DFT results

GGA-PBEsol gives a neutral O vacancy (next to 4 Cd and 2 Zn) in CdZnO2 (space group P4/mmm) (32-atom cell) an average outward displacement of the defect's nearest neighbors of -0.055 angstrom and a greatest distance moved by any host atom of 0.150 angstrom.
HSE predicts that the (11-20) surface of Al2NP (space group R3m) (5.2 Å film) has a CBM depth below vacuum of 4.1 eV.
HSE06@PBE predicts that the (110) surface of HgNa<sub>2</sub>O<sub>2</sub> (space group #139) (9.8 Å film) has an ionization energy of 6.1 eV.
HSEsol predicts that the (110) surface of AlSb (space group F-43m) (4.4 Å film) has a CBM depth below vacuum of 3.6 eV. Experiment gives the (110) surface of AlSb (F-43m) an electron affinity of 3.6 eV (single crystal, (110) face, 300 K).